ordered Cd₀.₈Zn₀.₂O in I4/m by revPBE (remark: doubtful) => near-Fermi-level density of states (DOS, window half-width ≈ 0.2 eV) 0.031 states/eV per atom
SrPd₂AsGe in I4mm by LDA => near-Fermi-level density of states (DOS, window half-width ≈ 0.2 eV) 0.501 states/eV per atom
Cr2WMoN4 in Pmm2, +0.75% biaxial strain in the (001) plane by PBEsol => near-Fermi-level density of states (DOS, window half-width ≈ 0.2 eV) 0.619 states/eV per atom, spin polarisation near the Fermi level 12.87 %, largest atomic spin magnetic moment 1.101 μ_B, strain energy 2.274 meV/atom, half-trace of the in-plane stress tensor (compression negative) 5.638 GPa
manganese disilicide (MnSi₂) in Fm3̄m by r²SCAN => near-Fermi-level density of states (DOS, window half-width ≈ 0.2 eV) 0.458 states/eV per atom, average band velocity magnitude at EF 5.962 10⁵ m/s, spin polarisation near the Fermi level -37.19 %, largest atomic spin magnetic moment 2.101 μ_B, E − E(I4/mcm) 26.28 meV/atom
MnFePBr, nanosheet by LDA => near-Fermi-level density of states (DOS, window half-width ≈ 0.2 eV) 0.656 states/eV per atom, spin polarisation near the Fermi level 56.44 %, largest atomic spin magnetic moment 2.652 μ_B
Cr₃FeSi₄ in R3 by LAK => near-Fermi-level density of states (DOS, window half-width ≈ 0.2 eV) 0.295 states/eV per atom, spin polarisation near the Fermi level -27.74 %
ZrVSe₂Te₂ in Pm, applied [010]–[001] shear of +2.25% by PBE+D3(BJ) => near-Fermi-level density of states (DOS, window half-width ≈ 0.2 eV) 0.521 states/eV per atom, spin polarisation near the Fermi level 56.14 %, largest atomic spin magnetic moment 1.338 μ_B, strain energy 1.178 meV/atom, shearing stress (τ) 0.696 GPa
Mn3Ru3In2C2 in Pmmm by PBEsol (remark: not the ground state; doubtful) => near-Fermi-level density of states (DOS, window half-width ≈ 0.2 eV) 0.681 states/eV per atom
MnPt in Pm-3m by PBE (remark: not the ground state) => near-Fermi-level density of states (DOS, window half-width ≈ 0.2 eV) 0.555 states/eV per atom, average band velocity magnitude at EF 6.253 10⁵ m/s, spin polarisation near the Fermi level -36.81 %, largest atomic spin magnetic moment 3.821 μ_B; vs experimental value: MnPt (tetragonal, P4/mmm): ordered moment = 4.3 μB (for Mn, 290 K)
La₂PdNiSi₄ in Amm2 by TPSS => near-Fermi-level density of states (DOS, window half-width ≈ 0.2 eV) 0.418 states/eV per atom
B20 nickel monosilicide by PBEsol => near-Fermi-level density of states (DOS, window half-width ≈ 0.2 eV) 0.329 states/eV per atom
PbMoSe4 in P3m1 by rev-vdW-DF2 => near-Fermi-level density of states (DOS, window half-width ≈ 0.2 eV) 0.710 states/eV per atom
BiSbO₂Te₂ in Cmmm, cell parameters taken from BiSbO₂Se₂ by r²SCAN => near-Fermi-level density of states (DOS, window half-width ≈ 0.2 eV) 0.336 states/eV per atom
BaLaCo₂O₆ in P4/mmm, spin-unpolarized by r²SCAN => near-Fermi-level density of states (DOS, window half-width ≈ 0.2 eV) 0.736 states/eV per atom
ScNbN₂I₂ in P6̄m2 by rev-vdW-DF2 (remark: doubtful: the average over energy may be far from the value at the Fermi level itself, and can even change the other way) => near-Fermi-level density of states (DOS, window half-width ≈ 0.2 eV) 0.674 states/eV per atom
ZrNb₄N₅ in Immm by revPBE => near-Fermi-level density of states (DOS, window half-width ≈ 0.2 eV) 0.363 states/eV per atom